First-principles data

When the As_Si–v_C complex in 4H-SiC in P6₃mc (4H polytype, charge +2, spin 1/2, on the hexagonal site of C and the hexagonal site of Si, about C3v symmetry, nucleus: C with 4 Si at 1.88 to 1.89 Å, 4.78 Å from the atom with the most spin, mean of 3 alike) is calculated with HSE06, the ¹³C hyperfine tensor eigenvalue with the smallest absolute value is 4.88 MHz, the ¹³C hyperfine tensor eigenvalue with the second-largest absolute value is 4.89 MHz, the largest-magnitude principal value of the ¹³C hyperfine tensor is 8.20 MHz and the core contribution to A_iso(¹³C) is -1.02 MHz.